Calculated properties

Compound, Space group, Case, Theory, Remark, Density of electronic states g(E) within roughly 0.4 eV on either side of the Fermi level [states/eV per atom]
Pt₂Nb, No. 71, "nickel-on-platinum substitution, site fraction 1/18", optPBE-vdW, -, 0.610
Ga₆CuPd₅, No. 12, "neutral copper-on-palladium antisite (site 3 of 3), 36 atoms/cell", DFT (r2SCAN), "doubtful: the average over energy may be far from the value at the Fermi level itself, and can even change the other way", 0.276